First-principles data

Sr2CuO3 (Immm), substitutional Ga on the Cu site, 1 in 5
functional: DFT (r2SCAN)
remark: doubtful: the average over energy may be far from the value at the Fermi level itself, and can even change the other way
N(E) within ~0.4 eV of E_F: 0.138 states/eV per atom

Ti5Nb (Amm2), (010)-oriented surface, 6.5 Å film
functional: hybrid DFT (HSE06)
calculated bandgap energy: 0.0 eV

TaTiCo5Ru (Pmm2)
functional: SevenNet-0 (machine-learned potential)
enthalpy of formation: -0.2 eV atom⁻¹

Bi4STe2Se3 (Cm)
functional: PET-MAD-S 1.6+D3(BJ) (machine-learned potential)
enthalpy of formation: -0.4 eV atom⁻¹

TiPdGe (P-6m2), neutral Ti-on-Ge antisite, 36-atom cell, from the pure elements
functional: PET-OMat-S (machine-learned potential)
energy of formation: 1.6 eV

CsReF6 (R-3), (11-20)-oriented surface, 8.0 Å film
functional: DFT (r2SCAN)
magnetic moment: 0.2 μ_B/atom

Rh2Co3Ni (P3m1), (11-20)-oriented surface, 5.1 Å film
functional: vdW-DF-cx
workfunction: 4.4 eV

Ta3NbN4O4 (C2)
functional: hybrid DFT (HSE06)
calculated bandgap energy: 2.4 eV

Ti2Si3C5 (I-4m2)
functional: SCAN0
calculated largest eigenvalue gap in the neighborhood of the Fermi level: 1.974 eV
calculated gap between the highest occupied and lowest unoccupied levels: 1.974 eV

1:2 ordered perovskite Ba3CoTa2O9
functional: r2SCAN+rVV10
calculated largest eigenvalue gap in the neighborhood of the Fermi level: 0.985 eV
calculated gap between the highest occupied and lowest unoccupied levels: 0.985 eV

Fe2Pd9Bi (P4/mmm), substitutional Au on the Pd site (site 2 of 4), 1 in 18
functional: WC
N(E) within ~0.4 eV of E_F: 0.846 states/eV per atom
spin polarization near the Fermi level: -47.36 %
total spin magnetic moment of the cell: 17.62 Bohr magnetons
largest atomic spin magnetic moment: 3.445 Bohr magnetons

Ba2Au5As3 (P-4m2)
functional: DFT-PBEsol
enthalpy of formation: -0.5 eV atom⁻¹

LaTiPO (P4/nmm), Y substituting for La, 1 in 8
functional: r2SCAN+SOC
substitution energy: 0.1 eV

CsMg2Cd2As3 (Pmmm), substitutional Zn on the Cd site, 1 in 8
functional: PET-OMat-S (machine-learned potential)
substitution energy: -0.1 eV

NbNiCuAl (F-43m)
functional: DFT-PBEsol
remark: without LO-TO splitting
ω_max(Γ): 289 cm^-1

CoPtNiAl (R3m), (11-20)-oriented surface, 5.4 Å film
functional: hybrid DFT (HSE06)
remark: doubtful: it includes the strain energy of another functional's geometry
surface energy: 1.4 J/m²

Ba2Cu2Cd2S5 (C2/m)
functional: DFT-PBEsol
volume per atom: 22 A^3/atom

PuCoC2 (Amm2)
functional: DFT (r2SCAN)
magnetic moment: 1.2 μ_B/atom

VNi (P4/mmm), (110)-oriented surface, 8.8 Å film
functional: hybrid DFT (HSE06)
N(E) within ~0.2 eV of E_F: 0.769 states/eV per atom

TaMoSi2C4 (P3m1), substitutional Nb on the Ta site, 1 in 4
functional: DFT-PBEsol
cell length a: 3.132 Å
cell length c: 11.02 Å
average distance from the dopant site to its 4 nearest neighbors: 2.086 Å
ΔV_atom/V_atom: -0.064 %

Ta3Sn (P4/mmm), neutral Sn on the Ta site (site 1 of 2), 32-atom cell
functional: r2SCAN+SOC
N(E) within ~0.4 eV of E_F: 0.598 states/eV per atom

PtPd3P (C2/m)
functional: LAK
N(E) within ~0.4 eV of E_F: 0.430 states/eV per atom

BaMgSnAs2 (Cmc21), (100)-oriented surface, 6.8 Å film
functional: DFT-PBEsol
mean distance to the closest neighbouring atom: 2.714 Å
distance between the top and bottom atomic planes of the slab: 5.111 Å
minimum nearest-neighbour distance: 2.532 Å

Ti2VCN2 (I4/mmm)
functional: HLE17
N(E) within ~0.4 eV of E_F: 0.492 states/eV per atom